Computed values

| Crystal | Symmetry | System | Theory | Calculated band-gap energy [eV] |
|---|---|---|---|---|
| GeSiO4 | Cmmm | - | GW (G₀W₀@PBE) | 5.54 |
| Hf2Au3Ga3 | Amm2, orthorhombic | -2.4% uniaxial strain along [001] | GGA-PBEsol | 0.00 |